DFT results

Task: estimate the r2SCAN+rVV10 result for Rb4Ag3Cl10 (I4/mmm, tetragonal).
Answer: volume 27 Å3/atom